First-principles data

With PBEsol on HSE06 geometries, we obtain for the gold-selenium pair (Au_{Si}–Se_{Si}) in c-elemental silicon (charge +2, spin 1/2, about Cs symmetry, nucleus: Au with 3 Si at 2.41 to 2.43 Å and 1 Se at 2.71 Å, part of the defect, 2.41 Å from the atom with the most spin) (remark: transition-metal guests' couplings missed their lab check) a ¹⁹⁷Au isotropic hyperfine coupling constant of -14.1 MHz and a ¹⁹⁷Au anisotropic hyperfine coupling b (A_∥ = a + 2b) of 14.2 MHz.